| compound | space group | functional | remark | energy of mixing from ZrTe and ZrSe in the Pnma structure [meV/atom] |
|---|---|---|---|---|
| Se3 Te1 Zr4 | Pmm2, orthorhombic | mBEEF | doubtful: the cell and its end members may not have kept one structure | 34.94 |